Computed values

ReMoS4, sheet, +1.6% uniaxial strain in its plane, at right angles to a shortest lattice vector | DFT (PBE) | DOS near E$_{F}$ (about ±0.2 eV) 0.486 states/eV per atom